| formula | case | functional | remark | harmonic wavenumber of the band's lowest mode [cm-1] | harmonic wavenumber of the band's highest mode [cm-1] |
|---|---|---|---|---|---|
| α-quartz SiO2(10-10) with 7.6 vicinal silanols per nm² | band of the O-H stretch of hydrogen-bonded OH bonded to Si (5 modes per cell), 1.3 nm² cell | r²SCAN+rVV10 | such values missed their lab check in r2SCAN+rVV10 | 3394 | 3415 |